We ran PW91 on YAl2InN4 (space group Cmmm) (remark: doubtful: the cell and its end members may not have kept one structure) and found that its energy of mixing ΔE_mix (reference states: YAl3N4 and YIn3N4, both in space group Cmmm) is 200.3 meV per atom.